Calculated properties

Compound	Space group	System	Method	Remark	Energy of formation [eV]
Ti3Mo2Ni	#123	neutral Vac_{Ti} (8-fold site), 24-atom supercell, elemental reference states	r²SCAN	-	3.94
Pt2PdAl	Fmmm	neutral Pt vacancy (12-fold site), 32-atom cell, from the pure elements	HSE06	doubtful: it includes the strain energy of another functional's geometry	2.08